monoclinic (P21/c) ZrO2 with Nd on 6.25% of the cation sites and compensating vacancies on 1.56% of the O sites, clamped to the polar phase's (001) plane at +2% biaxial strain, in its own lowest orientation, one quasi-random Zr30Nd2O63 cell
functional: GGA-PBEsol
remark: not checked against measurements
average clamped static dielectric constant: 20.8
static out-of-plane κ at fixed strain, long and twofold axes in the film plane: 23.6
average high-frequency dielectric constant ε∞: 5.22
smallest principal component of the clamped static dielectric tensor: 17.7
intermediate principal static κ at fixed strain: 21.2
largest principal static relative permittivity ε^S: 23.6

In-substitutional Ga in freestanding ML InSe
functional: r²SCAN+rVV10
remark: a lower bound, as the guest's own compounds aren't counted; not checked against measurements
formation enthalpy of the neutral defect in the In-rich limit, with the Ga chemical potential set by solid Ga: 0.03 eV
formation enthalpy of the neutral defect in the Se-rich limit, with the Ga chemical potential set by solid Ga: -1.17 eV

WO(C2H4)Cl3 adsorbed on the W(110) surface
functional: rev-vdW-DF2
remark: this method missed its lab check; a bond is so stretched that an adsorbate may be little more than its pieces; some starts fell apart, so it may be short-lived
formation energy referenced to solid W and gas-phase CH4, HCl, H2O and H2: -3.86 eV

noncrystalline SiO2 surface with 4.1 OH per 100 Å², etch step (*O)2SiF2 + H2(g) → (*O)SiHF2 + *OH (H2 breaking the Si-O back bond; once the site has reacted with 1 HF), at the Si that starts bonded to F at 1.57, F at 1.58, O at 1.60 and O at 1.61 Å, whose 1.61 Å bond breaks, 1.45 nm² cell
functional: r²SCAN+rVV10
remark: one patch of a glass that a learned potential made; one site of one small amorphous model; the surface is metastable, as it has a lower form
position of the slab's highest filled level prior to reaction, with the vacuum level set to zero: -8.03 eV
slab conduction band minimum (CBM) including surface states, relative to vacuum, before reaction: -1.71 eV
difference in outward supercell dipole between the transition state and the starting surface (TS minus surface): -0.09 e Å